Simulation summary

Q: What does HSE06 on r2SCAN geometries give for an O atom (bonded to 3 Ga and 1 Zn; 2.91 Å from the defect) at an O vacancy with one H 3.9 Å away (charge -1; as H on metal; the missing O was bonded to 1 In and 2 Ga; the metals nearest to the vacant site are In at 1.4 Å, Ga at 1.7 Å, Zn at 2.2 Å, Ga at 2.8 Å and Zn at 3.6 Å) in amorphous oxide with a metal composition of In:Ga:Zn = 1:2:1 (remark: such values missed their lab check; a learned potential made the glass; metals trap two of the electrons, and in HSE06 such forms are almost never as stable as charge +1)?
A: The ¹⁷O C_Q is 2.50 MHz.

Task: estimate the HSE06 on r2SCAN geometries result for an O atom (bonded to 2 In, 1 Ga and 1 Zn; 3.06 Å from the defect) at an O vacancy holding one H (charge -1; as H on metal; the missing O was bonded to 2 In and 2 Zn; nearest metals Zn at 1.7 Å, In at 2.2 Å, Zn at 2.3 Å, In at 2.6 Å and Zn at 3.7 Å) in amorphous oxide with a metal composition of In:Ga:Zn = 3:1:1 (remark: such values missed their lab check; a learned potential made the glass; it may ionize in a larger cell; metals trap two of the electrons, and in HSE06 such forms are almost never as stable as charge +1).
Answer: ¹⁷O C_Q -1.06 MHz

Q: What does HSE06 on r2SCAN geometries give for an O atom (bonded to 3 In and 1 Ga; 3.52 Å from the defect) at interstitial H (charge -1; as H on metal; nearest metals Ga at 1.5 Å, In at 2.0 Å, In at 2.8 Å, Ga at 3.1 Å and In at 3.5 Å) in In-Ga-O in the amorphous phase (In:Ga at. ratio 1:1) (remark: such values missed their lab check; a learned potential made the glass; usually not the lowest form at this charge; the sign means little, as η is near 1)?
A: The ¹⁷O C_Q is 2.49 MHz.

Task: estimate the r²SCAN result for an O atom (bonded to 1 Ga and 3 Zn; 2.90 Å from the defect) at an O vacancy holding one H (charge +1; as H on metal; the missing O was bonded to 1 Ga and 3 Zn; nearest metals Zn at 1.7 Å, Zn at 2.0 Å, Ga at 2.1 Å, Zn at 2.9 Å and Ga at 3.4 Å) in Ga-Zn-O in the amorphous phase (Ga:Zn at. ratio 1:1) (remark: such values missed their lab check; a learned potential made the glass).
Answer: ¹⁷O C_Q -3.20 MHz and asymmetry ηQ of the quadrupole coupling tensor 0.52